DFT results

Crystal, Space group, Theory, Calculated band gap [eV]
LaSi2TaO8, I-4m2, GW (G0W0 from PBEsol), 4.9